Task: estimate the ωB97M-V//r²SCAN+rVV10 result for the reaction Hf(CF3COO)* + 3 F* → Hf vacancy + HfF3(CF3COO)(g) at a top Hf atom (originally bonded to 6 F; already out on the surface, 6.3 Å from its lattice site) on F-terminated m-HfO₂(1̄11) (18.3 F nm⁻²) (restructured surface, 1.31 nm² supercell) (remark: not checked against measurements; the surface has many rebuilt forms, and lower ones may exist; the surface is metastable, as it has a lower form).
Answer: energy to desorb the etch product 3.23 eV

Task: estimate the RPBE//r²SCAN+rVV10 result for the reaction Hf(CH3)4* → Hf vacancy + Hf(CH3)4(g) at a top Hf atom (originally bonded to 6 F) on HfF₄ surface with (1̄11) orientation (in-plane supercell area: 1.78 nm2) (remark: not checked against measurements).
Answer: energy to desorb the etch product -0.29 eV